Simulation summary

| crystal | symmetry | system | method | remark | effective diffusion activation energy parallel to c at 300 °C, divacancy mechanism, including formation and migration terms [eV] | Ea,eff for Hf_i-mediated diffusion along [001] at 300 °C (formation + migration) [eV] |
|---|---|---|---|---|---|---|
| Al3Hf | I4/mmm | D0_22 structure, 0.2 at.% excess Al | RPBE + dilute-defect thermodynamics | the same calculation in r2SCAN missed its lab check on diffusion in compounds; a lower path may exist | 4.62 | 5.86 |